Simulation summary

Cr1 Te6 Ti3 (C2/m) by r2SCAN → K_0 40 GPa
Mg2HgZn2Se5 (C2), temperature: 900, bands: hse06, carriers: electrons, doping: 19 by r2SCAN's bands fitted to HSE06's (with spin-orbit coupling) → bandgap of the input band structure (HSE06 with SOC) 2.17 eV
ordered Mg2.5Zn0.5N2 (Pmmn) by Boltzmann equation in the hybrid HSE06 → coherence fraction κ_C/κ_L at 300 K (HSE06, BTE) 9.26 %, maximum-to-minimum directional phonon thermal conductivity ratio at 300 K from HSE06 1.51, HSE06 lattice thermal conductivity along the least conductive direction at 300 K 5.28 W/m-K, mean relative phonon linewidth at 300 K (HSE06) 2.4 %, direction-averaged lattice thermal conductivity κ_lat at 300 K from the HSE06 phonon BTE 6.92 W/m-K
Tc2 Zn1 Zr3 (P-3m1) by r2SCAN → net spin moment 0.00 μ_B/atom
beta′-TaRu by r2SCAN → calculated band gap E_g 0.00 eV
Ag2 Se4 Si1 Sr1 (I222) by r2SCAN+rVV10 → shear modulus 17 GPa, E 46 GPa
Gd2O2Te (I4/mmm) by r2SCAN (remark: without LO-TO splitting) → ω_max(Γ) 490 cm⁻¹
In1 Pd2 Te1 (P-6m2), wavelength: 633, thickness: 10 by PBEsol → b* value 6, chroma in the L*a*b* color space 6.4, flat-surface solar absorptance 41 %, T_vis (daylight, 10 nm thick film) 22 %, bandwidth of hyperbolic dispersion 0.00 eV, difference in reflectivity between polarization directions at a wavelength of 633 nm 12 points
In1 N1 Zr2 (P63/mmc) by r2SCAN → unscreened plasma frequency ω_p from the r²SCAN functional 3.74 eV, electrical resistivity of a square nanowire 8 nm wide at 300 K (r2SCAN) 48.5 micro-ohm cm, phonon contribution to the resistivity at 77 K (Ziman formula, r2SCAN meta-GGA) 4.00 micro-ohm cm, Drude momentum relaxation time at T = 300 K calculated with r²SCAN 11.1 fs, phonon-limited temperature coefficient of resistivity α (r2SCAN, 300 K) 0.395 % per K, resistivity ratio of the least conductive to the most conductive direction at the r2SCAN level 1.10
Cd1 Cu1 O4 V1 (Cmcm), (010) facet by r2SCAN+U → E_surf 0.51 J/m²
AgIn3P2Te2 (P-4m2) by r2SCAN+rVV10 → V/N 29.2 Å^3/atom
As2 Ba1 Mg1 Sr1 (Cmc21) by HSE06 → calculated band gap E_g 1.51 eV
stibnite antimony trisulfide by r2SCAN+rVV10 → ΔH_f -0.32 eV atom⁻¹; vs experimental value: formation enthalpy = -36 kcal/mol (298 K)
Co1 La6 Tc1 (P-31m) by r2SCAN+rVV10 → density 6.62 g/cm³, formation energy with respect to competing phases 33 meV atom⁻¹, cohesive energy per atom 4.62 eV atom⁻¹, total density of states (TDOS) at E_F 0.88 per eV per atom
HfNi4P2 (P42/mnm), (201) surface, no spin by r2SCAN → vacuum work function 4.54 eV
Li1 N3 Si2 (Cmc21) by Boltzmann equation in r2SCAN → Wigner coherence term as a fraction of the total lattice thermal conductivity at 300 K (r2SCAN, Boltzmann transport) 0.56 %, r2SCAN Boltzmann-transport lattice thermal conductivity anisotropy (highest/lowest direction) at 300 K 1.39, 300 K lattice thermal conductivity (LTC) in the lowest-κ direction from r2SCAN Boltzmann transport calculations 50.34 W/m-K, average relative linewidth ⟨Γ/ω⟩ at 300 K from the r2SCAN phonon Boltzmann equation 0.39 %, mean phonon thermal conductivity at 300 K calculated with the r2SCAN functional 62.35 W/m-K
Ga1 Ge4 Ni2 Y4 (C2/m), (20-1) facet, treated as non-magnetic by r2SCAN → E_surf 1.28 J/m²
Cd1 Cs1 P1 (P63/mmc) by r2SCAN with the gap of HSE06, with independent particles → maximum refractive index over all polarization directions at a wavelength of 1550 nm 3.22
Mg2Si2As3P (C2) by r2SCAN, quasi-harmonic to first order → thermal expansion coefficient along the c axis at 300 K calculated with r2SCAN 8.6 ppm/K
ordered CuIn0.5Al0.5S2 (I-4) by r2SCAN → r2SCAN-BTE phonon thermal conductivity at 300 K, maximised over all directions 6.49 W/m-K
dizirconium silicide (I4/mcm) by r2SCAN → ratio of the second-largest to the largest principal plasma energy 0.60, flat-surface solar absorptance 44 %, T_vis (daylight, 10 nm thick film) 25 %, plasmonic figure of merit −ε′/ε″ at 633 nm 0.00, R(633 nm) 54 %, difference in reflectivity between polarization directions at a wavelength of 633 nm 6 points
N3 Ti4 Zn1 (Cmcm), (001) facet by r2SCAN → vacuum work function 3.39 eV
ordered ZnSiSb0.5As1.5 (C2) by HSE06 → ΔH_f -0.19 eV atom⁻¹
Ag7Te3S (Cm) by r2SCAN+rVV10 → ΔH_f -0.03 eV atom⁻¹